First-principles data

Calculations on an O atom (bonded to 2 Si at 1.64 to 1.65 Å with an angle of 137°; 2.6 Å from the defect's centre; 0.2 Å into the Si0.75Ge0.25 from the Si0.75Ge0.25/SiO2 interface at the channel's lower face) at interstitial H (charge +1; 1.4 Å into the amorphous SiO2 from the Si0.75Ge0.25/SiO2 interface at the channel's lower face) in a stack of HfO<sub>2</sub>/SiO<sub>2</sub> on strained Si<sub>0.75</sub>Ge<sub>0.25</sub>(001) lattice-matched in plane to Si with HSE06 (remark: one small model of the interface; the alloy is an ordered stand-in; not converged with the cell's size) yield an O IAO charge (ground state) of -0.90 e.

Calculations on an O atom (bonded to 2 Al at 1.77 to 1.88 Å and 1 Ga at 1.85 Å; 4.7 Å from the defect's centre; 0.5 Å into the amorphous Al2O3 from the interface) at an O vacancy (charge 0; 1.4 Å into the amorphous InGaZn4O7 from the interface) in a stack of Al<sub>2</sub>O<sub>3</sub> on InGaZn<sub>4</sub>O<sub>7</sub> (both amorphous) with HSE06 (remark: one small model of the interface) yield an O IAO charge (ground state) of -0.85 e.

With HSE06, we obtain for an O atom (bonded to 2 Ga at 1.83 to 1.85 Å and 1 Zn at 2.11 Å; 2.6 Å from the defect's centre; 3.2 Å into the amorphous InGaZnO4 from the interface) at an O vacancy with 2 N in place of 2 O beside it (charge +6; 4.0 Å into the amorphous InGaZnO4 from the interface) in a stack of amorphous SiO2 on amorphous InGaZnO4 (model 2) (remark: one small model of the interface; includes a wider rearrangement of the stack; an unsure alignment; atoms move off their sites; the defect has rebonded away from its first site) an O IAO charge (ground state) of -0.89 e.

Calculations on an O atom (bonded to 2 Si at 1.64 to 1.65 Å with an angle of 142°; 2.3 Å from the defect's centre; 0.1 Å into the Si from the interface) at a regular Si-Si bond with added O (charge 0; 1.5 Å into the Si from the interface) in a stack of SiO<sub>2</sub>/Si(001) stack (structure 3) with HSE06 (remark: one small model of the interface) yield an O IAO charge (ground state) of -0.89 e.

With HSE06, we obtain for an O atom (bonded to 1 H at 0.97 Å and 2 Hf at 2.00 to 2.30 Å; bonded to the added H; 0.2 Å into the monoclinic HfO2 from the interface) at interstitial H (charge +1; 0.5 Å into the amorphous SiO2 from the interface) in a stack of monoclinic HfO<sub>2</sub>(001)/amorphous SiO<sub>2</sub> stack (remark: one small model of the interface) an O IAO charge (ground state) of -0.73 e.

With HSE06 on HSE06+D3(BJ) geometries, we obtain for an O atom (bonded to 3 Hf at 2.02 to 2.21 Å; 2.2 Å from the defect's centre; 4.1 Å into the amorphous HfO2 from the interface) at an O vacancy (charge +2; 3.1 Å into the amorphous HfO2 from the interface) in a stack of a-HfO<sub>2</sub> on monolayer MoS<sub>2</sub> (remark: one small model of the interface) an O IAO charge (ground state) of -0.79 e.

With HSE06, we obtain for an O atom (bonded to 2 Ga at 1.79 to 1.93 Å and 1 In at 2.15 Å; 4.6 Å from the defect's centre; 4.6 Å into the amorphous InGa3Zn2O8 from the interface) at an O vacancy (charge 0; 6.5 Å into the amorphous InGa3Zn2O8 from the interface) in a stack of Al<sub>2</sub>O<sub>3</sub> on InGa<sub>3</sub>Zn<sub>2</sub>O<sub>8</sub> (both amorphous) (remark: one small model of the interface) an O IAO charge (ground state) of -0.82 e.

Calculations on an O atom (bonded to 4 Hf at 2.21 to 2.32 Å; 2.9 Å from the defect's centre; 3.2 Å into the amorphous HfO2 from the interface) at an O vacancy (charge +2; 0.4 Å into the amorphous HfO2 from the interface) in a stack of HfO<sub>2</sub> on In<sub>3</sub>GaZn<sub>2</sub>O<sub>8</sub> (both amorphous) with HSE06 (remark: one small model of the interface; includes a wider rearrangement of the stack; atoms move off their sites) yield an O IAO charge (ground state) of -0.84 e.

With HSE06, we obtain for an O atom (bonded to 2 Si at 1.61 to 1.62 Å with an angle of 122°; 3.4 Å from the defect's centre; 1.7 Å into the amorphous SiO2 from the interface) at interstitial H (charge -1; 3.8 Å into the amorphous SiO2 from the interface) in a stack of Al<sub>2</sub>O<sub>3</sub> on SiO<sub>2</sub> (both amorphous) (remark: one small model of the interface; atoms move off their sites) an O IAO charge (ground state) of -0.91 e.

Calculations on an O atom (bonded to 4 Hf at 2.16 to 2.22 Å; 4.1 Å from the defect's centre; 3.5 Å into the amorphous HfO2 from the interface) at an O vacancy (charge 0; 1.0 Å into the amorphous HfO2 from the interface) in a stack of HfO<sub>2</sub>/Si(001) interface with HSE06 (remark: one small model of the interface) yield an O IAO charge (ground state) of -0.80 e.

Calculations on an O atom (bonded to 1 H at 0.97 Å and 3 Zr at 2.18 to 2.31 Å; bonded to the added H; 4.0 Å into the amorphous ZrO2 from the interface) at interstitial H (charge +1; 4.1 Å into the amorphous ZrO2 from the interface) in a stack of ZrO<sub>2</sub> on Al<sub>2</sub>O<sub>3</sub> (both amorphous) with HSE06 (remark: one small model of the interface) yield an O IAO charge (ground state) of -0.77 e.

With HSE06, we obtain for an O atom (bonded to 4 Hf at 2.09 to 2.51 Å; 4.2 Å from the defect's centre; 3.6 Å into the amorphous HfO2 from the SiO2/HfO2 interface nearest the channel's upper face) at an O vacancy (charge +2; 4.5 Å into the amorphous HfO2 from the SiO2/HfO2 interface nearest the channel's upper face) in a stack of HfO2/SiO2 on Si(001) (remark: one small model of the interface; includes a wider rearrangement of the stack) an O IAO charge (ground state) of -0.79 e.

With HSE06, we obtain for an O atom (bonded to 1 P at 1.70 Å and 2 Al at 1.93 to 1.94 Å; bonded to the added P; 0.9 Å into the amorphous Al2O3 from the interface) at P on In's site (charge 0; 0.4 Å into the InP from the interface) in a stack of Al<sub>2</sub>O<sub>3</sub> on the In-terminated InP(001) surface (remark: one small model of the interface; this charge may be bound only by the small cell) an O IAO charge (ground state) of -0.81 e.

Calculations on an O atom (bonded to 1 Ga at 1.83 Å, 1 Zn at 1.84 Å and 1 In at 2.16 Å; 3.7 Å from the defect's centre; 1.8 Å into the amorphous In3GaZn2O8 from the interface) at an In vacancy with added H (charge 0; 1.7 Å into the amorphous In3GaZn2O8 from the interface) in a stack of Al<sub>2</sub>O<sub>3</sub> on In<sub>3</sub>GaZn<sub>2</sub>O<sub>8</sub> (both amorphous) with HSE06 (remark: one small model of the interface) yield an O IAO charge (ground state) of -0.99 e.

Calculations on an added O atom (bonded to 1 N at 1.49 Å and 1 Ga at 1.79 Å with an angle of 95°; 0.2 Å into the amorphous SiO2 from the interface at the Ga face (0001) of GaN) at a Ga dangling bond (backed by three N) with added O (charge +1; 0.3 Å into the GaN from the interface at the Ga face (0001) of GaN) in a stack of SiO<sub>2</sub>/GaN structure with polar interfaces with HSE06 (remark: one small model of the interface) yield an O IAO charge (ground state) of -0.50 e.

With HSE06, we obtain for an O atom (bonded to 1 H at 0.98 Å and 1 Ge at 1.76 Å with an angle of 113°; bonded to the added H; 4.6 Å into the amorphous GeO2 from the interface) at interstitial H (charge 0; spin moment 1 μB; 3.7 Å into the amorphous GeO2 from the interface) in a stack of GeO2 on Ge(001) (remark: one small model of the interface; the H stays a proton, with its electrons on the stack's own atoms) an O IAO charge (ground state) of -0.77 e.